Calculated properties

DFT-HSE06 predicts that nitrogen on the oxygen site in monoclinic HfO2 (3-fold Hf-coordinated O site, mean distance 2.08 Å, total magnetic moment 1 μB for q = +2 and 0 μB for q = +1, metastable configuration for q = +1) (remark: it has rearranged away from the named sites; one charge is never the lowest (negative U); such barriers missed their lab check, and real ones can be far lower) has a classical capture barrier from the configuration-coordinate curves (electron capture at charge +2) of 2.49 eV and a Marcus capture barrier (electron capture at charge +2) of 0.74 eV.